Calculated properties

Calculations on 19H-silicon carbide (under biaxial strain of -2.4% in the (0001) plane) with DFT-PBE yield a strain perpendicular to the (0001) plane of 0.482 %.